DFT results

Formula  Symmetry  Case  Method  Remark  Result
C9 Mg2 Nb16  Cm, monoclinic  distant pair  r2SCAN  -  N(E) within ~0.4 eV of E_F 0.506 states/eV per atom
Cr1 Ni3  P63/mmc, hexagonal  neutral Ni-on-Cr antisite defect, 24-site supercell  r2SCAN  -  N(E) within ~0.4 eV of E_F 1.366 states/eV per atom; spin polarization near E_F -37.90 %; total magnetic moment per cell 2.668 μ_B; largest atomic spin magnetic moment 2.686 μ_B
Ba2 Cu1 Ge1 Si2  Fmmm, orthorhombic  neutral Cu-on-Si antisite defect, 24-site supercell  r²SCAN+SOC  -  N(E) within ~0.4 eV of E_F 0.428 states/eV per atom
C1 Hf4 N7 Zr4  Cm, monoclinic  neutral O interstitial, 48-site supercell  HSE06  -  N(E) within ~0.4 eV of E_F 0.235 states/eV per atom
Li2MgRuO4  P2/m  -  PBEsol  -  N(E) within ~0.4 eV of E_F 0.314 states/eV per atom; spin polarization near E_F -70.27 %; largest atomic spin magnetic moment 1.232 μ_B
N6 Nb1 Ta7  C2/m, monoclinic  -  HSE06  -  N(E) within ~0.4 eV of E_F 0.260 states/eV per atom; ΔH_mix relative to Nb4N3 (I4/mmm) and Ta4N3 (I4/mmm) 1.897 meV per atom
Ge2 Mg3  P43212, tetragonal  Si incorporated on the Ge sublattice, sublattice concentration 1/16  HSE06  -  N(E) within ~0.4 eV of E_F 0.235 states/eV per atom
dizirconium carbide (Zr2C)  P-3m1, trigonal  neutral Zr vacancy defect, 27-site supercell  r²SCAN+SOC  -  N(E) within ~0.4 eV of E_F 0.742 states/eV per atom
Fe9 Nb1 Ta2  R-3m, rhombohedral  -  r2SCAN  -  N(E) within ~0.4 eV of E_F 0.806 states/eV per atom; spin polarization near E_F -3.03 %; largest atomic spin magnetic moment 2.551 μ_B
Pd1 Ti5  P4/mmm, tetragonal  neutral Ti-on-Pd antisite defect, 24-site supercell  HISS  -  N(E) within ~0.4 eV of E_F 0.899 states/eV per atom
Al1 Ga1 Ni1 Ru1  Pmmm, orthorhombic  Sn incorporated on the Al sublattice, 25% Sn doping  HSE06  -  N(E) within ~0.4 eV of E_F 0.277 states/eV per atom
Ga1 N3 Y4  P63/mmc, hexagonal  -  LDA  -  N(E) within ~0.4 eV of E_F 0.310 states/eV per atom
Mo8 Ti1  I4/mmm, tetragonal  neutral Ti-on-Mo antisite defect (next to 6 Mo and 2 Ti), 27-site supercell  r²SCAN+rVV10  -  N(E) within ~0.4 eV of E_F 0.578 states/eV per atom
Al1 Pt1 Y2  P4/mmm, tetragonal  neutral Pt-on-Al antisite defect, 32-site supercell  BLYP  -  N(E) within ~0.4 eV of E_F 0.551 states/eV per atom
C5 Mo1 Si2 Ti2  R3m, rhombohedral  Sb incorporated on the Si sublattice (site 2 of 2), sublattice concentration 1/8  HSE06  -  N(E) within ~0.4 eV of E_F 0.191 states/eV per atom
Ga3 In1 Pt2  Pn-3m, cubic  -  N12  doubtful  N(E) within ~0.4 eV of E_F 0.363 states/eV per atom
Ni2AgIn  P-6m2  Cu substituting for Ag (site 2 of 3), 1 in 9  PBEsol  -  N(E) within ~0.4 eV of E_F 0.959 states/eV per atom
L12-ordered Au3Cu  -  -  AM05  -  N(E) within ~0.4 eV of E_F 0.300 states/eV per atom
Br5 Cl1 Rb2 W1  I4mm, tetragonal  I incorporated on the Br sublattice (site 1 of 2), sublattice concentration 1/20  r²SCAN+SOC  -  N(E) within ~0.4 eV of E_F 0.659 states/eV per atom
CaRuPtSi2  I-4m2  neutral Ca-on-Pt antisite, 25-atom cell  r2SCAN  -  N(E) within ~0.4 eV of E_F 0.432 states/eV per atom
La6Rh10Pt2Ga3As9  C2  middle pair  PBEsol  -  N(E) within ~0.4 eV of E_F 0.614 states/eV per atom
Si1 Y2 Zn1  C2/m, monoclinic  -  HSE06  -  N(E) within ~0.4 eV of E_F 0.376 states/eV per atom
Na4 O4 Pt1  I4/m, tetragonal  -  r²SCAN+rVV10  doubtful: a missing or small moment may come from starting with too little spin, or none  N(E) within ~0.4 eV of E_F 0.729 states/eV per atom
nickel diphosphide (NiP2)  Pnnm, orthorhombic  Cu incorporated on the Ni sublattice, sublattice concentration 1/8  HISS  -  N(E) within ~0.4 eV of E_F 0.170 states/eV per atom
Al1 Co1 Ru1 Zr1  Imm2, orthorhombic  -  r²SCAN+rVV10  -  N(E) within ~0.4 eV of E_F 0.188 states/eV per atom
Ge1 Ir3  I4/mcm, tetragonal  neutral Ge vacancy defect, 32-site supercell  r²SCAN+D3(BJ)-ATM  -  N(E) within ~0.4 eV of E_F 0.763 states/eV per atom
Ca1 Ga4  I4/mmm, tetragonal  -  r2SCAN  -  N(E) within ~0.4 eV of E_F 0.221 states/eV per atom
Cu2HgSnSe2Te2  C2  -  r²SCAN-L  -  N(E) within ~0.4 eV of E_F 0.140 states/eV per atom
Ru4Ir  R-3m  Pt substituting for Ir, 1 in 7  HSE06  -  N(E) within ~0.4 eV of E_F 0.798 states/eV per atom
Au7 In2 Sb2 Zn1  Fmmm, orthorhombic  Cu incorporated on the Au sublattice (6-fold site), sublattice concentration 1/14  PBEsol  doubtful: it relaxed to a cell whose proportions differ from the given one's by over 8%  N(E) within ~0.4 eV of E_F 0.363 states/eV per atom
Ag1 In1  P6/mmm, hexagonal  Pb incorporated on the Ag sublattice, sublattice concentration 1/18  r2SCAN  -  N(E) within ~0.4 eV of E_F 0.322 states/eV per atom
Co1 Cu1 P2 Sr2  P-6m2, hexagonal  -  r²SCAN+rVV10  -  N(E) within ~0.4 eV of E_F 0.474 states/eV per atom; spin polarization near E_F -61.08 %; largest atomic spin magnetic moment 1.521 μ_B